At the r²SCAN level, YbAu3B2 in P6/mmm (remark: doubtful: two programs disagree under PBEsol) shows a near-Fermi-level density of states (DOS, window half-width ≈ 0.2 eV) of 0.395 states/eV per atom.
According to HSE12s, In2BiSb in No. 11 (biaxially strained by +1.5% in the (100) plane) has a near-Fermi-level density of states (DOS, window half-width ≈ 0.2 eV) of 0.229 states/eV per atom.
According to MVS, CoNi7 in No. 225 (biaxially strained by -1% in the (001) plane) has a near-Fermi-level density of states (DOS, window half-width ≈ 0.2 eV) of 1.383 states/eV per atom, a spin polarization P close to the Fermi level of -83.56 % and a maximum site-projected spin moment of 1.940 Bohr magnetons.
According to optB88-vdW, CuV2S6 in C2/m (remark: doubtful) has a near-Fermi-level density of states (DOS, window half-width ≈ 0.2 eV) of 0.457 states/eV per atom.
According to GGA-PBEsol, FeMg6Ge2 in No. 189 (biaxially strained by -4.5% in the (11-20) plane) has a near-Fermi-level density of states (DOS, window half-width ≈ 0.2 eV) of 0.348 states/eV per atom, a spin polarization P close to the Fermi level of -4.48 %, a maximum site-projected spin moment of 1.767 Bohr magnetons, a strain-induced change in total energy of 32.94 meV/atom and an average in-plane stress (tensile positive) of -6.933 GPa.
According to LDA, TaSn2S2Se4 in No. 12 (shear strain of +2.25% between the [010] and [100] directions) has a near-Fermi-level density of states (DOS, window half-width ≈ 0.2 eV) of 0.224 states/eV per atom.
According to optPBE-vdW, Sn3Si2 in R-3m has a near-Fermi-level density of states (DOS, window half-width ≈ 0.2 eV) of 0.059 states/eV per atom.
According to rev-vdW-DF2, Zr2STe3 in Pm (on the lattice of Ti2STe3) has a near-Fermi-level density of states (DOS, window half-width ≈ 0.2 eV) of 0.372 states/eV per atom.
According to GGA-PBEsol, ReMoPBi3 in No. 8 has a near-Fermi-level density of states (DOS, window half-width ≈ 0.2 eV) of 0.677 states/eV per atom.
According to OFR2, WV2C in No. 63 has a near-Fermi-level density of states (DOS, window half-width ≈ 0.2 eV) of 0.474 states/eV per atom.
According to r²SCAN, V2AlO6 in No. 12 (at the lattice parameters of V2InO6) (remark: doubtful: the average over energy may be far from the value at the Fermi level itself, and can even change the other way) has a near-Fermi-level density of states (DOS, window half-width ≈ 0.2 eV) of 0.247 states/eV per atom.
According to GGA-PBEsol, TaIr in No. 221 has a near-Fermi-level density of states (DOS, window half-width ≈ 0.2 eV) of 1.306 states/eV per atom and a mean magnitude of the group velocity on the Fermi surface of 4.887 10⁵ m/s.